DFT results

Calculations on orthorhombic La2Cu2Ag in Cmmm with DFT (r2SCAN) yield a plasma frequency of 4.10 eV, a rms Fermi velocity of 4.74 ×10⁵ m/s, a resistivity times mean free path of 14.6 ×10⁻¹⁶ Ω m², a lowest plasma frequency of 3.88 eV, a highest plasma frequency of 4.22 eV and a resistivity times mean free path along best axis of 13.8 ×10⁻¹⁶ Ω m².
Calculations on tetragonal RhIr2 in P4/mmm with DFT (r2SCAN) yield a plasma frequency of 9.20 eV, a rms Fermi velocity of 6.85 ×10⁵ m/s, a resistivity times mean free path of 4.18 ×10⁻¹⁶ Ω m², a lowest plasma frequency of 8.50 eV, a highest plasma frequency of 9.54 eV and a resistivity times mean free path along best axis of 3.89 ×10⁻¹⁶ Ω m².
Calculations on hexagonal HfTaAlC in P-6m2 with DFT (r2SCAN) yield a plasma frequency of 3.55 eV, a rms Fermi velocity of 4.66 ×10⁵ m/s, a resistivity times mean free path of 20.3 ×10⁻¹⁶ Ω m², a lowest plasma frequency of 3.06 eV, a highest plasma frequency of 3.76 eV and a resistivity times mean free path along best axis of 19.9 ×10⁻¹⁶ Ω m².
With DFT (r2SCAN), we obtain for CaHf2Ir3 in P4/mmm a plasma frequency of 4.35 eV, a rms Fermi velocity of 5.49 ×10⁵ m/s, a resistivity times mean free path of 15.5 ×10⁻¹⁶ Ω m², a lowest plasma frequency of 3.36 eV, a highest plasma frequency of 5.85 eV and a resistivity times mean free path along best axis of 9.74 ×10⁻¹⁶ Ω m².